a-InGaZnO₄ (low density, 5.24 g/cc), O atom (bonded to 1 In, 1 Ga and 1 Zn; 2.47 Å from the defect) at interstitial H (charge +1; as a hydroxyl; nearest metals Ga at 2.4 Å, In at 2.6 Å, Zn at 3.2 Å, Zn at 3.4 Å and Ga at 3.8 Å) by LAK on r2SCAN geometries (remark: such values missed their lab check; a learned potential made the glass; the structure isn't a minimum in HSE06; the sign means little, as η is near 1) → ¹⁷O NMR quadrupolar coupling parameter C_Q -3.94 MHz